the reaction AlH3* → AlH2* + H* on Al-terminated D023-ZrAl3(110) was studied in harmonic transition-state theory on r²SCAN+rVV10//rev-vdW-DF2 (remark: the same calculation in rev-vdW-DF2 missed its lab check on barriers), where its log10 k_fwd (s⁻¹) at 200 °C equals 9.4, its log10 k_fwd (s⁻¹) at 300 °C equals 10.2, its log10 k_fwd (s⁻¹) at 400 °C equals 10.7, its lg(k_rev/s⁻¹) at 300 °C, site-normalised, unit coverages equals 11.3 and its log₁₀ of the surface reaction probability per collision from the gas phase at 300 °C equals 0.0.
A kink in the {100}-microfaceted close-packed step (A step) on the (111) surface of Pt (#225) (kinked (9 7 13) surface without reconstruction, kink separation 6.9 Å, terraces of width 9.3 Å, 8-coordinate platinum atom counting bonds up to 3.32 Å) was studied in DFT (PBEsol), where its atomic shift from the bulk-truncated position perpendicular to the vicinal plane (positive toward the vacuum) equals -0.12 Å, its mean bond strain with respect to the bulk crystal equals -1.2 % and its occupied d-band center relative to the Fermi level equals -2.71 eV.
The reaction SbH3(g) → SbH2* + H* (dissociative adsorption) at the two atoms of the upper terrace's last dimer (bare Si and bare Si) on otherwise H-covered Si(001)-2×1 with rebonded SB steps (4.73 nm² cell) was studied in HSE06-D3(BJ)//r²SCAN+rVV10 with a ωB97M-V cluster correction (remark: not checked against measurements), where its adsorption energy before reaction (negative if bound) equals -0.36 eV and its E_rxn (product vs. separated reactants) equals -2.76 eV.
An I atom (bonded to Hf, and to Zr of the surface; I-Hf 2.93 Å, I-surface Zr 3.20 Å) of intact adsorbed HfI4 on bare m-ZrO2(-111) surface (adsorbate coverage of 0.75 per nm²) was studied in HSE06 ΔSCF on r²SCAN+rVV10 geometries (remark: its lab check passed, but had no case like this), where its BE(I 3d5/2) relative to E_vac of the surface prior to adsorption (single-line experimental calibration) equals 624.05 eV.
Within hybrid DFT (HSE06), an N vacancy near the interface of Si3N4 on the polar faces of Al0.25Ga0.75N (1.4 Å into the Al0.25Ga0.75N from interface 1, the metal face, (0001), of Al0.25Ga0.75N against Si3N4, at a site bonded to 4 Ga) (remark: one site in one model) is found to have a spin-only total magnetic moment of the supercell, charge state +3 of 0.00 Bohr magnetons and a shortest distance between Ga atoms on opposite sides of the vacancy, charge state +3 of 3.76 Å.
Within r²SCAN+rVV10 on rev-vdW-DF2 geometries, an ordered monolayer of the thiol C10H5F17S (R-SH → RS* + ½ H2, R = 1H,1H,2H,2H-perfluorodecyl) on bare Re(0001) (3.05 molecules per nm², 1 per cell) (remark: this kind of calculation missed its lab check; such changes were mostly too negative) is found to have a work function shift ΔΦ on coating of -0.32 eV.
Within optB86b-vdW on r²SCAN geometries, vacancy-assisted tin migration in Ta2AlC (#194) (Al-site substitutional–vacancy pair, vacancy also on the Al site) (remark: the same calculation in r2SCAN missed its lab check; diffusion in real samples may be far faster) is found to have an Ea for diffusion, equilibrium cv, vs. bulk Al of 3.28 eV.
aqueous Al-N scission with H3PO4 as the etching species (Al(OH)2(H2O)-NHAl(OH)2(H2O) cluster for AlN) (1 M etchant, 3 more waters treated explicitly, bond from the metal to the incoming group forms first) was studied in r²SCAN-D4/SMD//B3LYP-D4 (remark: this method missed its lab check; the change with temperature is unreliable; the metal has fewer neighbors than in many solids, so may react far more easily than its film; the metal may hold too few waters; ωB97M-V's barriers on metals are below measured ones; forms with a further bridge, which can be much lower, were left out), where its base-10 logarithm of the per-bond Eyring rate in s⁻¹ at 80 °C and an etchant concentration of 1 mol L⁻¹ equals 5.0 and its base-10 logarithm of the per-bond Eyring rate in s⁻¹ at 160 °C and an etchant concentration of 1 mol L⁻¹ equals 6.5.
An ordered monolayer of the aminosilane C10H17NSi (O-H* + R-SiMe2(NMe2) → O-SiMe2R* + HNMe2, R = phenyl) on α-quartz SiO2(10-10) with 7.6 vicinal silanols per nm² (Γ = 2.55 molecules nm⁻², 2/cell) was studied in optB88-vdW on rev-vdW-DF2 geometries (remark: not checked against measurements), where its monolayer formation energy per molecule from the uncoated substrate and the vapor (negative values favorable) equals -1.07 eV.
Within RPBE//r²SCAN+rVV10, the etch step (*N)2SiF2 + HF(g) + HF(g) → (*N)SiF3 + *NH + HF(g) (HF breaking the Si-N back bond, with a second HF as the proton's relay; once the site has reacted with 1 HF) on β-Si3N4(10-10) with 4.5 NH2 and 4.5 NH per nm² (1.32 nm² cell) (remark: not checked against measurements) is found to have a reaction energy ΔEr (free reactants → free products) of -0.65 eV, a reaction energy ΔEr (free reactants to adsorbed products, desorption excluded) of -0.90 eV and a desorption energy of the gas-phase product of 0.25 eV.
Within r²SCAN ΔSCF on r²SCAN+rVV10 geometries, a C atom (bonded to 3 H and Si; one of 3 alike) of intact adsorbed SiMe3(OH) on bare Cu(111) (coverage 1.14 per nm²) (remark: its lab check passed, but had no case like this; the hole is probably overscreened in this small cell) is found to have a BE(C 1s) relative to the Fermi edge with single-line experimental calibration of 284.25 eV.
Within CCSD(T)//ωB97X-D3(BJ), the oxidative addition reaction MoBr4 + H2O → MoH(OH)Br4 in the gas phase (remark: the same calculation in ωB97M-V missed its lab check on activation energies; its basis overbinds saddles with such heavy atoms, so the barrier is probably too low) is found to have a transition-state enthalpy relative to the separated reactants at 298 K for the triplet pathway of 265.1 kJ/mol.
Within HSE06 on r²SCAN geometries, an O atom (bonded to 2 Ga and 1 Zn; 2.28 Å from the defect) at interstitial H (charge +1; as a hydroxyl; nearest metals Ga at 2.4 Å, Ga at 2.4 Å, Ga at 2.8 Å, Ga at 3.0 Å and Ga at 3.1 Å) in a-GaZnO (Ga:Zn = 5:1) (remark: such values missed their lab check; a learned potential made the glass) is found to have a ¹⁷O quadrupole coupling C_Q (eQV_zz/h) of 5.42 MHz.
Within r²SCAN molecular dynamics, one impact of a neutral 25 eV Br atom on bare monoclinic HfO2(-111) (incident along the normal, aimed at a point 0.1 Å from the highest Hf atom, on a line that passes 1.69 Å from O at the top and 0.10 Å from Hf 0.9 Å below the top, slab at 0 K) (remark: not checked against measurements; the total energy wasn't well conserved; one trajectory, not a mean) is found to have a kinetic energy of the reflected bromine atom of 3.54 eV and a fraction of incident energy retained by the reflected Br of 14.2 %.
Within r²SCAN+rVV10, Nd-doped polar orthorhombic HfO2 (Pca2₁) with Nd on 6.25% of cation sites and charge-compensating vacancies on 1.56% of O sites ((111) thin film, +2% epitaxial strain, one Hf30Nd2O63 SQS supercell, lowest unconstrained path found for ferroelectric switching of 32 f.u.) (remark: not checked against measurements) is found to have a polarisation switching barrier of 43.8 meV per formula unit.
Within HSE06 on r²SCAN geometries, a Zn atom (bonded to 3 O; to 4 O without the defect; 2.37 Å from the defect) at an O vacancy (charge 0; the missing O was bonded to 1 In and 3 Zn; nearest metals Zn at 1.5 Å, Zn at 2.0 Å, Zn at 2.4 Å, In at 2.5 Å and Zn at 3.1 Å) in a-InZnO (In:Zn = 1:5) (remark: such values missed their lab check; a learned potential made the glass) is found to have a ⁶⁷Zn quadrupole coupling constant (C_Q) of 39.1 MHz.
An O atom (bonded to 2 Ga and 1 Zn at 1.82 to 1.88 Å) in amorphous Ga-Zn oxide (Ga:Zn = 2:1) (defect-free, quenched sample 7) was studied in HSE06 on r²SCAN geometries (remark: such values missed their lab check; a learned potential made the glass), where its ¹⁷O quadrupole coupling C_Q (eQV_zz/h) equals 4.74 MHz.
Disorder due to antisite defects in CoSi2 (#225) (S = 0.74, where S = 1 is full order and S = 0 a random alloy, magnetic moments started ferromagnetic) was studied in LDA on PBEsol geometries (remark: not fully relaxed), where its average magnitude of the atomic magnetic moments equals 0.02 Bohr magnetons and its max. abs. site magnetic moment equals 0.98 Bohr magnetons.
Within r²SCAN on HSE06 geometries, Pt on Al's site in α-Al2O3 (R-3c) (charge -2, spin 1/2, about C1 symmetry, nucleus: O with 4 Al at 1.86 to 2.01 Å, 2.9 Å from the atom with the most spin) (remark: this charge is never the stable one; in a test radical the isotropic part was over 25% off the all-electron value) is found to have a ¹⁷O isotropic hyperfine coupling constant of -21.8 MHz and an axial component of the ¹⁷O hyperfine tensor, (A∥ − A_iso)/2 of -3.71 MHz.
Within DFT (PBEsol), the band of the rock of CH3 bonded to C (mixed with the C-C stretch of CH3 bonded to C; the 3rd highest in wavenumber of 5 such; 4 modes per cell) at the reacting site after the step SiH3(NiPr2) → SiH3* + NiPr2* on adsorbate-free Ru(0001) (cell area 1.0 nm²) (remark: not checked against measurements; the product may have lower forms) is found to have an IR intensity per cell with the field normal to the surface of 1.4 km/mol.
Within binary-encounter-Bethe (BEB) theory on G0W0 levels//ωB97X-D3(BJ), gaseous WHF4 (name: tetrafluorohydridotungsten) (remark: not checked against measurements) is found to have a 70 eV total electron ionisation (EI) cross-section of 8.83 Å², a 100 eV total electron ionisation (EI) cross-section of 9.39 Å², a 200 eV total electron ionisation (EI) cross-section of 8.52 Å², a 500 eV total electron ionisation (EI) cross-section of 5.59 Å² and a 1000 eV total electron ionisation (EI) cross-section of 3.55 Å².
Within PBE0-D3(BJ) on r²SCAN+rVV10 geometries, the reaction Al-O + H2 → Al-H + H-O of one molecule with one Al-O bond in LaAlO3 in non-crystalline form (one scissile bond (1.78 Å, chosen for a low TS), attacked Al center bound to 4 O, leaving-group O to 3 Al and 1 La at 91°, 92° and 175° to the scissile bond) (remark: barely checked against measurements; a learned potential made the glass; probably about 0.2 eV too low, to judge by coupled cluster on molecules; the search is unsure in glasses with a metal; the attacked bond doesn't fully break) is found to have a transition-state energy relative to the gas-phase molecule and pristine glass of 0.82 eV and an Ea (from the molecule's lowest state next to the bond) of 0.89 eV.
Within LAK, N_O in an amorphous HfO2/amorphous SiO2 stack between TiN(001) electrodes with 1.7 excess O per nm² (9.2 Å from the electrode's outer plane at interface 2 (with the amorphous SiO2) and 1.6 Å from the boundary between the oxides, in the amorphous SiO2, at a site bonded to 2 Si, 8.6×10¹³ per cm²) (remark: one site in one model; includes a wider rearrangement of the stack; a lone defect's would differ; not checked against measurements) is found to have an E_f at the electrode's EF (N2 and O2 molecule references) of 2.07 eV.
The Ti_C defect in 3C-SiC (off-site Ti (Ti_i-vacancy-like), q = +1, total spin moment 1 μB, carrier scattering not included) was studied in r²SCAN + T-matrix and Boltzmann transport (remark: this method missed its lab check on dopants that give free carriers; the defect's scattering is probably a little low; leaves out scattering by the defect's spin or reorientation; may not be converged in the phonon mesh), where its defect concentration nd that lowers κL by 10% at room temperature equals 2.2e+18 cm^-3 and its defect concentration nd that lowers κL by 50% at room temperature equals 4.1e+19 cm^-3.